Computed values

With vdW-DF2, we obtain for CH3 on NH-covered TiN(111) (θ = 1 ML NH, next-layer N sites) (undissociated, 1.08 molecules/nm²) (remark: an idealized termination; at best metastable, as a reacted form is lower in r2SCAN+rVV10; a bond of the surface opens) a minimum C-N distance between adsorbate C and surface N of 1.46 Å.